the ordered NiGa$_{0.8}$Al$_{0.2}$(110) surface [P4/mmm, No. 123] (4.1 Å film) was studied in HSEsol, where its vacuum work function equals 4.90 eV.
Within HSE06 hybrid DFT, the Sc$_2$Ga$_3$AlN$_6$(010) surface [Cmmm, No. 65] (6.4 Å film) is found to have an ionization potential of 4.22 eV.
The (100) surface of Ba2CoB2O6 [C2/m] (4.2 Å film) was studied in r²SCAN+rVV10 (remark: not the ground state), where its E$_{vac}$ − E$_{CBM}$ equals 1.58 eV.
Substitutional Co on the Ni site (Co$_\text{Ni}$) in Rh$_2$PtNi [P4/mmm, No. 123] (1 in 8) was studied in r2SCAN meta-GGA, where its N(E) within ~0.4 eV of E$_F$ equals 1.106 states/eV per atom, its degree of spin polarisation around E$_F$ equals -31.63 %, its total spin moment m$_s$ of the cell equals 18.92 μB and its largest atomic spin magnetic moment equals 2.233 μB.
Co$_3$PdNi$_2$ [P4/mmm, No. 123] was studied in HISS, where its net magnetization equals 1.28 μB/atom.
Within HSE06 hybrid DFT, the Y$_5$SbBi$_4$(100) surface [I4/m, No. 87] (9.8 Å film) is found to have a calculated band gap E$_g$ of 0.22 eV.
Within DFT (PBEsol), a (11$\bar{2}$0) slab of GaAl$_3$P$_3$As (about 10 Å thick (on the ordered crystal's own axes), with N for the outermost As) is found to have a calculated E$_g$^dir of 1.925 eV.
Within r²SCAN+SOC, the PdSnSe$_2$(11$\bar{2}$0) surface [R$\bar{3}$m, No. 166] (3.9 Å film) is found to have a calculated band gap E$_g$ of 0.00 eV.
Substitutional Mo on the Al site (Mo$_\text{Al}$) in Al$_6$Ge$_5$ [R$\bar{3}$c, No. 167] (1 in 24) was studied in MACE-MPA-0 (machine-learned potential), where its energy of substitution equals 1.15 eV.
Within HSE06 hybrid DFT, a (100) slab of K$_2$CdSiTe$_4$ (about 13 Å thick (on the ordered crystal's own axes), with S for the outermost Te) is found to have an ionization potential of 5.68 eV.
Within SOGGA, a neutral K vacancy in K2VFCl4 [P4/mmm] (32-atom cell, from the pure elements) (remark: doubtful: it includes the strain energy of another functional's geometry) is found to have a formation energy of 3.27 eV.
A neutral Sr vacancy in Sr2MgIr3Sb4 [P-4m2] (30-atom cell) was studied in rMS-RPBEl, where its N(E) within ~0.4 eV of E$_F$ equals 0.566 states/eV per atom.
Within vdW-DF, substitutional Cu on the Zn site (Cu$_\text{Zn}$) (site 3 of 4) in MgZn$_2$O$_3$ [Amm2, No. 38] (1 in 8) is found to have a total spin moment m$_s$ of the cell of 1 μB and a largest atomic spin magnetic moment of 0.554 μB.
Within HSE06 hybrid DFT, the (100) surface of MgLa2SiO6 [I4/m] (8.0 Å film) is found to have an average nearest-neighbor distance of 1.909 Å, a vertical distance between the film's topmost and bottommost nuclei of 7.503 Å and a minimum atomic pair distance r$_{min}$ of 1.687 Å.
Within r²SCAN+rVV10, the neutral O vacancy (V$_\text{O}$) (site 3 of 3) in Ca$_2$CoTeO$_6$ [P2$_1$/c, No. 14] (40-atom cell, from the pure elements) (remark: doubtful: the cell isn't fully relaxed) is found to have a formation energy of 3.65 eV.
Within HSE06 hybrid DFT, the Ga$_4$GeSb$_2$Te(100) surface [I$\bar{4}$2m, No. 121] (6.0 Å film) is found to have an E$_{vac}$ − E$_{CBM}$ of 4.29 eV.
Within HSE06 hybrid DFT, substitutional Ni on the Pt site (Ni$_\text{Pt}$) (12-fold site) in Pt$_5$Sn$_2$ [P4/mmm, No. 123] (1 in 20) is found to have an energy of substitution of 0.30 eV.
Substitutional F on the N site (F$_\text{N}$) in MoN [Pm$\bar{3}$m, No. 221] (1 in 12) was studied in r2SCAN meta-GGA, where its energy of substitution equals -2.52 eV.
the FePtNi$_2$(100) surface [I4/mmm, No. 139] (7.3 Å film) was studied in HSE06 hybrid DFT (remark: doubtful: the cells may be in different spin or electronic states, so their differences needn't come from the stated change), where its vacuum work function equals 4.34 eV.
Within MACE-MPA-0 (machine-learned potential), the CoAg$_2$Cu$_2$(101) surface [I4/mmm, No. 139] (8.1 Å film) is found to have a surface energy σ of 1.16 J/m^2.
Within PET-OMAD-S (machine-learned potential), the Sr$_2$Pd$_2$Al(100) surface [Fdd2, No. 43] (10.2 Å film) is found to have a surface energy σ of 0.85 J/m^2.
Within rev-vdW-DF2, the Ba$_2$Ag$_2$S$_2$Se(001) surface [C2/m, No. 12] (11.9 Å film) is found to have an E$_{vac}$ − E$_{CBM}$ of 3.36 eV.
Within DFT (PBEsol), the SrRh$_2$Ga$_2$(100) surface [P4/nmm, No. 129] (6.5 Å film) is found to have a surface energy σ of 1.29 J/m^2.
Hf substituting for Zr in a sheet of ZrSe2I2 (25% Hf) was studied in r2SCAN meta-GGA, where its ionization potential equals 6.07 eV.
the NaMn$_3$O$_6$(010) surface [C2/m, No. 12] (4.2 Å film) was studied in PBEsol+SOC, where its net magnetization equals 1.00 μB/atom.
Within r2SCAN meta-GGA, Rb$_2$CaCl$_2$I$_2$ [I4/mmm, No. 139] is found to have a V/N of 38.4 Å3/atom.
Within r2SCAN meta-GGA, the neutral Pt vacancy (V$_\text{Pt}$) (site 1 of 4) in Pt$_9$Cu$_2$In [P4/mmm, No. 123] (24-atom cell, from the pure elements) is found to have a formation energy of 0.80 eV.
Within DFT-LDA, the BaPt$_2$Zn$_4$(100) surface [P4$_2$/mnm, No. 136] (11.8 Å film) is found to have a vacuum work function of 3.60 eV.
Within vdW-DF2, Ir$_2$Co$_4$Ni [Imm2, No. 44] is found to have a N(E) within ~0.4 eV of E$_F$ of 1.490 states/eV per atom, a degree of spin polarisation around E$_F$ of -20.62 % and a largest atomic spin magnetic moment of 1.621 μB.
The (11-20) surface of InGaPSb [P3m1] (6.3 Å film) was studied in DFT (PBEsol), where its calculated band gap E$_g$ equals 0.22 eV.
Within PBEsol+DMFT, Mn$_2$FeGe [P4/mmm, No. 123] is found to have a largest lasting magnetic moment of any d shell in the paramagnetic regime of 2.131 μB and a largest instantaneous d-shell magnetic moment of 2.733 μB.
Within PBEsol+U, substitutional S on the O site (S$_\text{O}$) (site 3 of 3) in huntite-type LaFe$_3$B$_4$O$_{12}$ (4.17% S) (remark: not the ground state) is found to have a total spin moment m$_s$ of the cell of 30 μB and a largest atomic spin magnetic moment of 4.326 μB.